{"compound": "Cs3KNa2Y2(O2)F10", "space_group": "C2/c", "method": "r²SCAN+rVV10", "formation energy from the elements [eV per atom]": -3.33}